aluminum (space group No. 225), pair of substitutional molybdenum (replacing aluminum) and interstitial nitrogen atoms, supercell of 108 sites, pair distance 3.50 Å, 2 shared host neighbours, N with 4 neighbouring Al by r2SCAN meta-GGA → shortest nitrogen-aluminum distance 1.83 angstrom